DFT results

formula, space group, system, functional, remark, electron effective mass [electron masses], lab value
ordered Sc2Se1.5Te1.5, "R-3m, no. 166", +1.5% equibiaxial strain in (0001), rev-vdW-DF2, -, 0.59, -
tin dioxide, "I4/m, no. 87", -, r2SCAN, -, 0.31, SnO2 (P42/mnm): electron mass 0.3 m_e (density-of-states)
La2Hf2O5Se2, "I4/mmm, no. 139", -, revTPSS, -, 0.55, -
niobium oxide dibromide, "C2, no. 5", -, HSE06+D3, doubtful, 0.94, -
CaSbAsO6, P-31m, on the lattice of SrSbAsO6, r2SCAN, -, 0.49, -
AsSeF, P63mc, -, BLYP, doubtful: it relaxed to a cell whose proportions differ from the given one's by over 8%, 0.21, -
Sn2H2Cl4, "P2_1/c, no. 14", -, HSE06, doubtful, 1.44, -
SnH8, "I-4m2, no. 119", P = 1 GPa, r2SCAN+D3(BJ), -, 0.49, -
Bi2OS2, P4/nmm, "-2.25% biaxial strain in the (001) plane, other dimensions held", rev-vdW-DF2, -, 0.22, -
MgSnSeTe, "P6_3mc, no. 186", -, vdW-DF, -, 0.34, -
Sr2Y2O5, "P4/mmm, no. 123", -, v2-sregTM, -, 0.39, -
K2CP2, C2/m, -, optB86b-vdW, -, 1.21, -